Calculated properties

According to rVV10, Ta2Sn2S7Se (P3m1) (+1.5% shear strain between [11-20] and [1-100]) has a density of states within about 0.4 eV of the Fermi level of 0.347 states/eV per atom, an energy relative to the unstrained cell of 0.710 meV/atom and a shear stress of 0.704 GPa. At the HSE06+D3(BJ) level, ordered Ti0.25Zr0.75SSe (P3m1) (on the lattice of TiW3S4Se4) shows a density of states within about 0.4 eV of the Fermi level of 0.246 states/eV per atom. According to rev-vdW-DF2, WNb3S7Te (Pm) (+2.4% biaxial strain in the (001) plane) has a density of states within about 0.4 eV of the Fermi level of 0.622 states/eV per atom, an energy relative to the unstrained cell of 15.00 meV/atom and a mean in-plane stress, positive in tension of 4.985 GPa. At the r2SCAN meta-GGA level, Mg6Zr3Sc5 (Amm2) (Amm2 order with 62% unlike pairs) shows a density of states within about 0.4 eV of the Fermi level of 0.820 states/eV per atom. According to DFT (PBEsol), In5AlP3Sb3 (Amm2) (+0.8% uniaxial strain along [010]) has a density of states within about 0.4 eV of the Fermi level of 0.368 states/eV per atom, an energy relative to the unstrained cell of 0.564 meV/atom and a uniaxial stress, positive in tension of 0.921 GPa. According to revTPSS, TaWN2 (P-3m1) (on the lattice of TaNbN2) has a density of states within about 0.4 eV of the Fermi level of 0.377 states/eV per atom. According to TM, Pd9NiAg2 (P4/mmm) (-2% biaxial strain in the (001) plane) has a density of states within about 0.4 eV of the Fermi level of 1.137 states/eV per atom and a spin polarisation near the Fermi level of -21.91 %. According to v2-sregTM, TaW4MoAs6 (P3m1) (-0.8% uniaxial strain along [0001]) has a density of states within about 0.4 eV of the Fermi level of 0.973 states/eV per atom. At the DFT (PBEsol) level, Ag2Sn3Pb (Pn-3m) (remark: doubtful) shows a density of states within about 0.4 eV of the Fermi level of 0.578 states/eV per atom. According to rev-vdW-DF2, Sb4S3 (R-3m) (-1% biaxial strain in the (0001) plane) has a density of states within about 0.4 eV of the Fermi level of 0.133 states/eV per atom, an energy relative to the unstrained cell of 1.463 meV/atom and a mean in-plane stress, positive in tension of -0.895 GPa. At the r2SCAN meta-GGA level, trüstedtite (Ni3Se4) shows a density of states within about 0.4 eV of the Fermi level of 0.604 states/eV per atom. According to SOGGA, YNiS3 (Pnma) (-3% biaxial strain in the (001) plane, other dimensions held) has a density of states within about 0.4 eV of the Fermi level of 0.458 states/eV per atom. According to DFT (PBEsol), Y3Ni4Sn4 (Immm) has a density of states within about 0.4 eV of the Fermi level of 0.679 states/eV per atom, a shear modulus (Hill average) of 47.36 GPa, a Young's modulus (Hill average) of 123.7 GPa, a Poisson's ratio (Hill average) of 0.305, a longitudinal speed of sound in a polycrystal of 4.684 km/s and a transverse speed of sound in a polycrystal of 2.479 km/s. At the r²SCAN+rVV10 level, NbWSe5 (P21/m) (+2.4% biaxial strain in the (100) plane) shows a density of states within about 0.4 eV of the Fermi level of 0.188 states/eV per atom, an energy relative to the unstrained cell of 10.75 meV/atom and a mean in-plane stress, positive in tension of 3.230 GPa. At the r2SCAN meta-GGA level, CrPd9Au2 (I4/mmm) (I4/mmm order with 67% unlike pairs) (remark: doubtful) shows a density of states within about 0.4 eV of the Fermi level of 1.235 states/eV per atom, a spin polarisation near the Fermi level of 5.71 %, a largest spin moment on one atom of 0.204 μB and an energy relative to the P4/mmm order of 124.1 meV/atom. At the r2SCAN meta-GGA level, Sc3YN2 (P63/mmc) (at 6 GPa) shows a density of states within about 0.4 eV of the Fermi level of 0.683 states/eV per atom.